First-principles data

## wurtzite AlN with Zn on 16.7% of the cation sites and Si on 16.7% of the cation sites, (0001) film at -1% biaxial strain, one quasi-random Al32Zn8Si8N48 cell
HSE06 on r²SCAN+rVV10 geometries results
remark: this method missed its lab check
theoretical VBM–CBM gap (counting any defect levels): 4.00 eV

## Mg/Ta co-doped rocksalt GaN with 33.3% Mg and 16.7% Ta on the cation sites, no applied stress, one SQS realization with cell contents Ga24Mg16Ta8N48
GGA-PBEsol results
remark: the same calculation in HSE06 missed its lab check
theoretical VBM–CBM gap (counting any defect levels): 1.54 eV

## (Ca + Ta)-doped rutile TiO2 (16-f.u. cell, Ti sites substituted with 1 Ca and 2 Ta), most stable configuration found, fully relaxed cell, P1 symmetry
GGA-PBEsol results
remark: not checked against measurements; the rutile cell can't hold a distortion that may lower it
theoretical VBM–CBM gap: 1.90 eV

## wurtzite Ga0.75Sc0.25N doped with 4.17% Lu on the cation sites, zero pressure, single Ga34Sc12Lu2N48 SQS realization, lowest switching path found with all atoms free to move independently, 48 f.u.
HSE06 on r²SCAN+rVV10 geometries results
theoretical VBM–CBM gap (at the transition state): 3.27 eV

## layered hexagonal Al0.67Sc0.33N alloyed with Ga (8.33% of the cation sublattice), flat layers imposed, epitaxially strained to the (0001) plane of the wurtzite phase at +1% biaxial strain, single Al28Sc16Ga4N48 SQS
DFT-LDA results
remark: the same calculation in HSE06 missed its lab check
theoretical VBM–CBM gap (counting any defect levels): 1.39 eV

## rutile TiO2, (001) film strained 25% of the way to the lattice of MoO2, space group I212121
HSE06 on r²SCAN+rVV10 geometries results
remark: not checked against measurements; its symmetry isn't settled
theoretical VBM–CBM gap: 3.44 eV

## wurtzite AlN doped with 16.7% Lu on the cation sites, (0001) film, equibiaxial strain +1%, one SQS realization, cell contents Al40Lu8N48
HSE06 on r²SCAN+rVV10 geometries results
remark: this method missed its lab check
theoretical VBM–CBM gap (counting any defect levels): 4.78 eV

## anatase TiO2:N,F (1 N and 1 F at O sites, 16-formula-unit cell), most stable arrangement identified, unstressed, Pmm2 (No. 25)
r²SCAN+rVV10 results
remark: not checked against measurements
theoretical VBM–CBM gap: 2.18 eV